{"formula": "Ba2Cu2RhO6", "sg": "R-3m, #166", "xc": "r²SCAN", "local magnetic moment on Cu [μB]": 0.49, "local magnetic moment on Rh [μB]": 0.61, "local magnetic moment on O [μB]": 0.20}
{"formula": "Sc4CuZn", "sg": "P4/mmm, #123", "xc": "r²SCAN", "wavelength at the reflectance minimum [nm]": 650, "R_min at the reflectivity dip [%]": 48}
{"formula": "Tc3Se4F", "sg": "P-1, #2", "xc": "r²SCAN+rVV10", "principal component of the electric field gradient at the fluorine site [×10²¹ V/m²]": 13.3, "asymmetry parameter of the electric field gradient at F": 0.02}
{"formula": "Eu2NbVO6", "sg": "P2_1/c, #14", "xc": "r²SCAN+U", "CBM effective mass [mₑ]": 11.00}
{"formula": "Sr2FePtO6", "sg": "P2_1/c, #14", "xc": "r²SCAN+U", "ρ × λ (worst axis) [×10⁻¹⁶ Ω m²]": 36.4, "transport spin polarization P_t [%]": -100}
{"formula": "Ti3VPt12", "sg": "P4/mmm, #123", "xc": "r²SCAN", "remark": "metallic, and in good metals electrons carry most of the heat", "K/G": 2.20, "longitudinal elastic wave velocity (v_l) [km/s]": 4.83, "shear wave velocity [km/s]": 2.57, "average sound velocity [km/s]": 2.87, "Debye temperature [K]": 346, "κ_ph,min [W/m·K]": 0.91}
{"formula": "Sc2Au", "sg": "Pnma, #62", "xc": "r²SCAN", "compression modulus [GPa]": 91}
{"formula": "Hf2VFe5B2", "sg": "P4/mbm", "xc": "r²SCAN", "Hf 5d orbital occupancy per atom": 3.1, "centre of gravity of the occupied Hf 5d states with respect to the Fermi energy [eV]": -2.67, "V 3d orbital occupancy per atom": 3.8, "centre of gravity of the occupied V 3d states with respect to the Fermi energy [eV]": -2.12, "Fe 3d orbital occupancy per atom": 6.9, "centre of gravity of the occupied Fe 3d states with respect to the Fermi energy [eV]": -1.74}
{"formula": "CaZn10Al2", "sg": "Fmmm, #69", "xc": "r²SCAN", "bare conduction-electron plasma energy E_p [eV]": 5.48, "smallest principal Drude plasma energy ħω_p [eV]": 4.90, "lowest plasmon energy [eV]": 12.47, "quasi-static Q_LSPR (−ε_1/ε_2) at 633 nm": 0.56, "solar-weighted absorptance of an optically thick sample [%]": 25, "visible light transmittance of a 10 nm film [%]": 10}
{"formula": "Sr3Ag", "sg": "P4/mmm, #123", "xc": "r²SCAN", "minimum Sr–Ag interatomic distance [Å]": 3.40, "nearest-neighbour Sr–Sr distance [Å]": 3.77}
{"formula": "LaAuGa5", "sg": "P4/mmm, #123", "xc": "r²SCAN", "real relative permittivity (n² − k²) at 633 nm": -11, "ε″(633 nm)": 32}
{"formula": "Cu2O2F", "sg": "C2/c, #15", "xc": "r²SCAN", "largest local spin moment inside an integration sphere [μB]": 0.24, "energy by which the best altermagnetic configuration is favored over the best non-altermagnetic one [meV per magnetic atom]": -3.7}